{"formula": "InAg4", "sg": "P-6m2, no. 187", "case": "under biaxial strain of +3.6% in the (0001) plane", "xc": "DFT-PBEsol", "electronic DOS in a window of about ±0.2 eV centered on the Fermi energy [states/eV per atom]": 0.265, "E_strain [meV/atom]": 18.99, "average in-plane normal stress (+ tensile, − compressive) [GPa]": 4.367}